Simulation summary

- F/Cu(111) at a coverage of 9.1 atoms/nm², recoil ejection of CuF from the surface, kick along the outward normal to the group CuF as a whole with ligands that it shared with its neighbours, which has 9 Cu-Cu, 1 Cu-F and 2 F-Cu bonds to the surface and whose Cu lies 1.33 Å below the highest atom, 0.66 nm² cell at 0 K: r2SCAN molecular dynamics (remark: not checked against measurements) estimated final outward KE of escaped CuF following a recoil of 7.161 eV 1.74 eV